First-principles data

[r²SCAN] Fe4Rh4Pd5 (space group I4/m): nearest neighbours (Fe–Pd) = 2.58 Å, nearest neighbours (Fe–Rh) = 2.61 Å
[r2SCAN+rVV10] Cs3GdP2S8 (space group P21): nearest neighbours (P–S) = 2.01 Å, nearest neighbours (Gd–S) = 2.81 Å, nearest neighbours (Cs–S) = 3.40 Å
[r²SCAN] Zn3NF3 (space group Pm-3m, No. 221): nearest neighbours (Zn–F) = 2.12 Å, nearest neighbours (Zn–N) = 2.12 Å
[r²SCAN] Ba2Au5Ga2 (space group P4/mmm): nearest neighbours (Au–Ga) = 2.58 Å, nearest neighbours (Ba–Au) = 3.31 Å